First-principles data

| Compound | Space group | Case | Functional | Result |
|---|---|---|---|---|
| rhombohedral V₅Mn₄Fe | #166 | - | DFT (r2SCAN) | shear modulus G 83 GPa; elastic modulus 191 GPa |
| tetragonal La₂IrO₄ | #139 | - | DFT (r2SCAN) | D_calc 8.49 g/cc; cohesive energy 6.50 eV per atom; total DOS at the Fermi energy 0.198 per eV per atom |
| orthorhombic Cs₁₀Mg₇Zn₃As₁₀ | #21 | (001) face | band alignment in G0W0 (on r2SCAN's bands) | quasiparticle ionisation energy (IE) from G_0W_0 2.12 eV; E_vac − E_CBM (G0W0, most stable face) 0.15 eV |
| monoclinic Sr₂Sc₅O₉ | #12 | (111̄) face | DFT (r2SCAN) | workfunction 2.97 eV |
| triclinic In₂Ga₁₃RhO₂₄ | #2 | - | r2SCANh | calculated band gap including spin-orbit coupling 2.50 eV; D_calc 6.18 g/cc; E_hull (compound itself excluded from the hull) 10 meV/atom |
| hexagonal AuGaO₂ | #194 | - | r2SCANh | E_f -1.34 eV per atom |
| triclinic SrLa₁₂Sn₂TcO₂₄ | #2 | - | hybrid DFT (HSE06) | calculated bandgap energy 1.68 eV |
| Ag2Cd2AlV3O12 | Cc | - | DFT (PBEsol) | total magnetic moment per atom 0.00 μ_B/atom |